Computed values

Q: What does PBE+D3 give for Ge2SiN4 (Cc) (biaxial ε_∥ = -1.5%, (001) plane)?
A: The electron effective mass m* is 0.31 m_0.

Q: What does DFT-PBEsol give for ordered Ba0.5Sr0.5Hf0.5Zr0.5O3 (R-3m) (-1% uniaxial deformation along [1-100]) (remark: doubtful)?
A: The hole effective mass (harmonic mean over directions) is 1.184 m_0.